Computed values

Formula  Symmetry  Case  Theory  Remark  Result
V3Te2  I4/mmm  S_Te, substituted fraction x = 1/10  vdW-DF-cx  -  density of states within about 0.4 eV of the Fermi level 0.750 states/eV per atom
Nb4Pd3Pt9  Cm  -  BEEF-vdW  -  density of states within about 0.4 eV of the Fermi level 0.606 states/eV per atom; energy of mixing from NbPt3 and NbPd3 in the Pmmn structure -14.74 meV/atom
MgLaIr2Ge2  P-3m1  Ba_La, substituted fraction x = 1/6  HSEsol  -  density of states within about 0.4 eV of the Fermi level 0.371 states/eV per atom
Cu2Sb-type MnAlGe  P4/nmm  Ni_Ge, Ni doping level: 25%  HSE  -  density of states within about 0.4 eV of the Fermi level 0.316 states/eV per atom; spin polarisation near the Fermi level -18.92 %; net spin moment of the cell 14.2 μB; largest spin moment on one atom 3.526 μB
CdSn2Se2S  I4/mmm  -  r²SCAN+rVV10  -  density of states within about 0.4 eV of the Fermi level 0.075 states/eV per atom; energy of mixing from CdSn2S3 and CdSn2Se3 in the I4/mmm structure 4.953 meV/atom
SrPd4In6  I-42m  -  r²SCAN+D3(BJ)-ATM  -  density of states within about 0.4 eV of the Fermi level 0.424 states/eV per atom
Sr2Cu4AlGe3  P-4m2  V_Cu[0] (site 2 of 3), 30-atom supercell  HSE  -  density of states within about 0.4 eV of the Fermi level 0.372 states/eV per atom
ZrNbSi2As2  P4mm  V_Nb[0], 24-atom supercell  r²SCAN  -  density of states within about 0.4 eV of the Fermi level 0.312 states/eV per atom
bcc Hf  -  -  r²SCAN  -  density of states within about 0.4 eV of the Fermi level 1.856 states/eV per atom; elastic constant C11 59.30 GPa; elastic constant C12 121.8 GPa; elastic constant C44 54.65 GPa
Pt2PdSi4  R-3m  Ir_Pt, substituted fraction x = 1/8  HSE12s  -  density of states within about 0.4 eV of the Fermi level 0.265 states/eV per atom
FePt12In3  P4/mmm  In_Pt[0] (site 5 of 5), 32-atom supercell  GGA-PBEsol  -  density of states within about 0.4 eV of the Fermi level 0.582 states/eV per atom; spin polarisation near the Fermi level -2.97 %; net spin moment of the cell 9.335 μB; largest spin moment on one atom 3.365 μB
Nb2Pd9Bi  P4/mmm  Sc substituting for Nb, 1 in 4  r²SCAN-L  -  density of states within about 0.4 eV of the Fermi level 0.562 states/eV per atom
Rh2PdAl3  P4/mmm  -  DFT-LDA  -  density of states within about 0.4 eV of the Fermi level 0.342 states/eV per atom
TiAg3Zn12  P4/mmm  -  SG4  -  density of states within about 0.4 eV of the Fermi level 0.295 states/eV per atom
Cu6SbAsSe8  Amm2  -  HSE  -  density of states within about 0.4 eV of the Fermi level 0.335 states/eV per atom
B2 YbZn  Pm-3m  Au_Zn, substituted fraction x = 1/16  DFT-LDA  doubtful  density of states within about 0.4 eV of the Fermi level 0.526 states/eV per atom
RuB  P-6m2  Zn_Ru, Zn doping level: 5.56%  r²SCAN+D3(BJ)  -  density of states within about 0.4 eV of the Fermi level 0.296 states/eV per atom
Y3Pd2Ga  P4/mmm  -  GGA-PBEsol  -  density of states within about 0.4 eV of the Fermi level 0.628 states/eV per atom
Cu7In6  R-3m  Hg_In (16-fold site), substituted fraction x = 1/24  r²SCAN  -  density of states within about 0.4 eV of the Fermi level 0.326 states/eV per atom
La2Pt3NiGa4  P-4m2  -  r²SCAN  -  density of states within about 0.4 eV of the Fermi level 0.664 states/eV per atom
VMoSb4  Cm  As_Sb (next to 2 Mo, 3 Sb and 1 V), substituted fraction x = 1/24  HSE  -  density of states within about 0.4 eV of the Fermi level 0.313 states/eV per atom
Sr6Zn5Al  P2/m  -  SOGGA  -  density of states within about 0.4 eV of the Fermi level 0.695 states/eV per atom
HfTi7C2N2  Pmm2  neutral N-on-C antisite (site 1 of 2), 36-atom cell  HSE  -  density of states within about 0.4 eV of the Fermi level 0.392 states/eV per atom
SnGe8C  Cm  Al_Ge (site 4 of 8), substituted fraction x = 1/24  r²SCAN+rVV10+SOC  -  density of states within about 0.4 eV of the Fermi level 0.116 states/eV per atom
Ca3PdGa3Ge2  P31m  Si_Ge, substituted fraction x = 1/6  r²SCAN+SOC  -  density of states within about 0.4 eV of the Fermi level 0.329 states/eV per atom
Ta6VRu  I4/mmm  -  rev-vdW-DF2  -  density of states within about 0.4 eV of the Fermi level 0.983 states/eV per atom
VGa2O4  Imma  Vac_Ga[0] (4-fold site), 28-atom supercell  GGA-PBEsol  doubtful: this method may have relaxed the cell to another structure than the given one  density of states within about 0.4 eV of the Fermi level 0.448 states/eV per atom; largest spin moment on one atom 1.455 μB
Sc2AuAl3  R-3m  Al_Sc[0], 24-atom supercell  GGA-PBEsol  -  density of states within about 0.4 eV of the Fermi level 0.647 states/eV per atom
LaPdGa  P-6m2  Al_Ga, substituted fraction x = 1/12  optB88-vdW  -  density of states within about 0.4 eV of the Fermi level 0.768 states/eV per atom
ZrNbN2  P6_3mc  H_i[0], 32-atom supercell  vdW-DF2  -  density of states within about 0.4 eV of the Fermi level 0.391 states/eV per atom
Zr5Sc3Si  Fmm2  -  optB88-vdW  -  density of states within about 0.4 eV of the Fermi level 1.278 states/eV per atom
Rb2MoBr5I  I4mm  V_Mo[0], 36-atom supercell  AM05  -  density of states within about 0.4 eV of the Fermi level 0.361 states/eV per atom; spin polarisation near the Fermi level 91.43 %; net spin moment of the cell 5.999 μB; largest spin moment on one atom 1.687 μB